Simulation summary

At the PBEsol + Landauer transport level, H at the Σ5 (210)[001] symmetric tilt grain boundary in fcc Rh (interstitial, 3.1 solute atoms per nm²) (remark: the same calculation in r2SCAN missed its lab check on pure metals' clean boundaries; may not be converged) shows an excess specific resistance relative to the clean boundary of 0 fΩ m², an AR of 0.317 fΩ m², an electron reflection coefficient R (mean) of 42.6 % and a Landauer–Büttiker conductance per unit area of 1.344 ×10¹⁵ S/m².
At the PBEsol level, B hopping between interstitial positions in C54 TiSi2 in Fddd, orthorhombic (path: the lowest for long-range travel along one line) (remark: not checked against measurements) shows an Em(ΔV/V0 = -1.5%, hydrostatic strain) of 1.841 eV, an Em(ΔV/V0 = +1.5%, hydrostatic strain) of 1.706 eV, a migration energy at -2% biaxial strain in the (001) plane of 2.043 eV, a migration energy at +2% biaxial strain in the (001) plane of 1.541 eV, a hopping barrier at ε = -1% under uniaxial stress σ ∥ [100] of 1.819 eV and a hopping barrier at ε = +1% under uniaxial stress σ ∥ [100] of 1.731 eV.
According to TASK on r2SCAN geometries, Si3Ge (P-4m2) with a substitutional Ga concentration of 2.5×10²⁰/cm³ (2.08% of Ge lattice sites) (ordered alloy phase, periodic dopants in the neutral charge state, undoped r2SCAN lattice vectors, spin-orbit effects omitted) (remark: not checked against measurements) has a valence band maximum relative to the Fermi level in the undoped crystal with the same hole density and a uniform neutralising background of 0.164 eV.
According to HSE06 ΔSCF on r2SCAN geometries, Al-site Zr in α-Al2O3 in R-3c, rhombohedral (charge +1, atom: Al with 6 O at 1.81 to 2.01 Å, 2.9 Å from the defect) (remark: such values missed their lab check, which had only other elements) has a ΔEB(Al 2p) relative to the perfect crystal of 0.49 eV.